With r²SCAN, we obtain for TaNb5Fe2 [No. 139] a min. optical phonon freq. at Γ (imag. as negative) of 131.6 1/cm.
With PET-OMAD-S (machine-learned potential), we obtain for Rh4Bi4Se3S [No. 146] a min. optical phonon freq. at Γ (imag. as negative) of 71.87 1/cm.
Calculations on Sc2GaAlN4 [No. 156] with PBEsol yield a min. optical phonon freq. at Γ (imag. as negative) of 101.8 1/cm, a relative permittivity εr (electronic contribution, averaged over directions) of 6.205, a directionally averaged long-wavelength refractive index of 2.491 and a birefringence n∥ − n⊥ relative to the optic axis of 0.002.
With Tersoff (force field), we obtain for GeSi3 [No. 122] (-1.5% [100] uniaxial strain) a min. optical phonon freq. at Γ (imag. as negative) of 187.3 1/cm.
Calculations on CdZnSe2 [No. 8] with PET-OMAD-S (machine-learned potential) yield a min. optical phonon freq. at Γ (imag. as negative) of 36.94 1/cm.
Calculations on zinc-blende SiGe [F-43m] (+2.4% biaxial strain in the (110) plane) with PET-MAD-S 1.6 (machine-learned potential) yield a min. optical phonon freq. at Γ (imag. as negative) of 389.0 1/cm, a mean κ_lat (T = 300 K) of 114.3 W/m-K and an average lattice thermal conductivity of the isotopically pure crystal at 300 K of 170.1 W/m-K.
With MACE-MPA-0 (machine-learned potential), we obtain for Ag2Zn [I4/mmm] (-1.2% biaxial strain in the (100) plane) a min. optical phonon freq. at Γ (imag. as negative) of 87.74 1/cm.
With PBEsol, we obtain for Cu2SnGaP4 [No. 82] a min. optical phonon freq. at Γ (imag. as negative) of 85.50 1/cm, a phonon contribution to the basal-plane electrical resistivity at 300 K of 34.12 μΩ·cm, a phonon contribution to the c-axis resistivity at 300 K of 26.69 μΩ·cm, an electron-phonon coupling parameter of 0.580 and a mean free path of electrons at 300 K of 6.813 nm.